Simulation summary

substitutional nitrogen impurity (N_O) in amorphous InGaZnO₄ prepared by melt quenching at 270 K/ps, at an O site originally bonded to Zn at 1.87 Å, Zn at 1.98 Å, In at 2.08 Å, In at 2.22 Å by r²SCAN (remark: a learned potential made the glass; not checked against measurements, and a related check on crystals missed; a single hole may be bound too weakly; one site in one model; includes a lasting rearrangement of the glass) → (0/+1) defect level below the bottom of the conduction band 0.29 eV, (0/+1) defect level above the top of the valence band 0.95 eV